Computed values

crystal  space group  functional  result
Zn₈TeSe₂S₅  I4̄  r²SCAN  misfit strain ε on the GaAs(001) substrate (optimal simple match with symmetry preserved) 2.0 %
WN  Pm3̄m  r²SCAN  net magnetization 0.00 μB per atom